Computed values

Al1 As1 Ga1 Sb1 (space group P3m1) (under biaxial strain of -0.5% in the (0001) plane) was studied in rSCAN, where its V/N equals 25.9 Å3/atom.